unsupported 8-cation-layer (011) slab cleaved from ferroelectric o-Hf0.5Zr0.5O2 (Pca21), unpassivated surfaces, +1.5% equibiaxial strain, polar direction c, Hf and Zr ordered in alternate layers by r2SCAN+rVV10 (remark: not checked against measurements; it may have no barrier to the lower form; only metastable) -> effective coordination number (ECoN) of cation layer 1 from the positive polar face 4.4, effective coordination number (ECoN) of cation layer 2 from the positive polar face 6.3, effective coordination number (ECoN) of cation layer 3 from the positive polar face 6.5, effective coordination number (ECoN) of cation layer 4 from the positive polar face 6.5, effective coordination number (ECoN) of cation layer 5 from the positive polar face 6.3, effective coordination number (ECoN) of cation layer 6 from the positive polar face 6.4
isolated ZnO(0001) slab of 6 cation planes built from the P6_3mc wurtzite phase, 2×2 cell, adsorbates: OH⁻ (positive face) and H⁺ (negative face), coverage 4 per 36 Å² on each face by r2SCAN+rVV10 (remark: not checked against measurements; without spin, though a triplet is lower in r2SCAN+rVV10) -> effective coordination number (ECoN) of cation layer 1 from the positive polar face 6.0, effective coordination number (ECoN) of cation layer 2 from the positive polar face 3.9, effective coordination number (ECoN) of cation layer 3 from the positive polar face 4.0, effective coordination number (ECoN) of cation layer 4 from the positive polar face 4.0, effective coordination number (ECoN) of cation layer 5 from the positive polar face 4.0, effective coordination number (ECoN) of cation layer 6 from the positive polar face 3.1
(010)-cut slab of θ-Al2O3 (C2/m) with 9 cationic layers and vacuum on both sides, indexed with a = 11.8 Å, b = 2.9 Å, c = 5.6 Å, no adsorbates by r2SCAN+rVV10 (remark: not checked against measurements) -> effective coordination number in cation layer 1 from the surface, averaged over both faces 4.2
substrate-free (010) film of beta-Ga2O3 (C2/m) made up of 10 cationic layers, indices based on a 12.2 × 3.0 × 5.8 Å unit cell, Cl substituted for 2 O per 69 Å² on each face, 2 Cl per O removed by r2SCAN+rVV10 (remark: not checked against measurements) -> effective coordination number in cation layer 1 from the surface, averaged over both faces 4.0, effective coordination number in cation layer 2 from the surface, averaged over both faces 4.6, effective coordination number in cation layer 3 from the surface, averaged over both faces 4.8, effective coordination number in cation layer 4 from the surface, averaged over both faces 4.9, effective coordination number in cation layer 5 from the surface, averaged over both faces 4.9
a free-standing (11-20) film of 8 cation layers cut from hexagonal (P-3m1) La2O3, indexed on a 3.9 × 3.9 × 6.1 Å cell, with 4 H2O taken up on each face per 41 Å² cell by r2SCAN+rVV10 (remark: not checked against measurements; some molecules are loosely bound and turn easily; sensitive to the arrangement of H) -> effective coordination number CN_eff for cation plane 1, starting from the termination with the higher vacuum level 6.0, effective coordination number CN_eff for cation plane 2, starting from the termination with the higher vacuum level 6.1, effective coordination number CN_eff for cation plane 3, starting from the termination with the higher vacuum level 5.8, effective coordination number CN_eff for cation plane 4, starting from the termination with the higher vacuum level 6.0, effective coordination number CN_eff for cation plane 5, starting from the termination with the higher vacuum level 6.0, effective coordination number CN_eff for cation plane 6, starting from the termination with the higher vacuum level 5.8
a free-standing (112) film of 8 cation layers cut from tetragonal (P42/nmc) HfO2, indexed on a 3.6 × 3.6 × 5.2 Å cell, with 1 × (3 O replaced by 2 N) on each face per 36 Å² cell by r2SCAN+rVV10 (remark: not checked against measurements; it may have no barrier to the lower form; only metastable) -> effective coordination number in cation layer 1 from the surface, averaged over both faces 4.8, effective coordination number in cation layer 2 from the surface, averaged over both faces 6.4, effective coordination number in cation layer 3 from the surface, averaged over both faces 6.8, effective coordination number in cation layer 4 from the surface, averaged over both faces 6.1
a free-standing (110) film of 4 cation layers cut from rutile (P42/mnm) SnO2, 2×1 cell, with 2 HF taken up on each face per 43 Å² cell by r2SCAN+rVV10 (remark: not checked against measurements) -> effective coordination number in cation layer 1 from the surface, averaged over both faces 5.9, effective coordination number in cation layer 2 from the surface, averaged over both faces 6.0